compound & case & theory & remark & result \\
\hline
zircon-type ZrSiO$_{4}$ & ($\mathrm{N_{O}}$ + $\mathrm{N_{O}}$) complex, -1 charge state, S = 1/2, symmetry close to C1 & PBEsol on HSE06 geometries & this charge is never the stable one & net spin on all the N atoms 0.84 electrons; net spin on all the O atoms 0.14 electrons; net spin on all the Si atoms 0.02 electrons; net spin on all the Zr atoms 0.01 electrons \\
beta-Si$_{3}$N$_{4}$ & point defect $\mathrm{Se_{N}}$, +2 charge state, spin-1/2, at the N site with 3 Si neighbors at an average distance of 1.73 Å, near-C_3h symmetry & r2SCAN on HSE06 geometries & - & net spin on all the N atoms 0.51 electrons; net spin on all the Se atoms 0.49 electrons; net spin on all the Si atoms 0.00 electrons \\
diamond cubic Si & ($\mathrm{N_{Si}}$ + $\mathrm{S_{Si}}$) complex, charge state 0, total spin 1/2, approximate point group C3v & r2SCAN on HSE06 geometries & the cell is far too small for this state; sensitive to the k-mesh & net spin on all the N atoms 0.02 electrons; net spin on all the S atoms 0.03 electrons; net spin on all the Si atoms 0.96 electrons \\